r2SCAN0 gives hexagonal CsPbSb (space group P63mc, no. 186) (remark: doubtful: the step to a band edge, which was taken from another method's bands, may not hold here) a theoretical E_g (direct) of 1.230 eV.
PBE0 gives tetragonal Ag2InGaS4 (space group I-42m, no. 121) a theoretical E_g (direct) of 2.200 eV and a median optical transition energy E_med of 7.461 eV.
HSE06 hybrid DFT predicts that orthorhombic Pb2CdS2Se (space group Imm2, no. 44) (applied [001]–[100] shear of +1.5%) has a theoretical E_g (direct) of 1.608 eV, a m_h* (harmonic average over directions) of 0.254 m_0, a ΔE vs. the undeformed cell of 0.482 meV per atom and a shear stress τ of 0.407 GPa.
HISS+SOC gives rhombohedral B5P2Bi2Sb (space group R3m, no. 160) (-1.2% biaxial strain parallel to (11-20)) a theoretical E_g (direct) of 1.060 eV.
SCAN gives In2Al5P3As4 (space group R3m) (at 3 GPa) a theoretical E_g (direct) of 1.584 eV.
N12-SX predicts that monoclinic C10H2Cl2O2S2 (space group P21/c, no. 14) (under 8 GPa) has a theoretical E_g (direct) of 0.798 eV.
CAM-B3LYP predicts that orthorhombic Cs2Na2NiPdSe4 (space group Pmm2, no. 25) has a theoretical E_g (direct) of 4.152 eV.
M06-2X predicts that trigonal Zr2PtS6 (space group P-31m, no. 162) (+1% biaxial strain parallel to (0001)) has a theoretical E_g (direct) of 4.414 eV and a median optical transition energy E_med of 7.807 eV.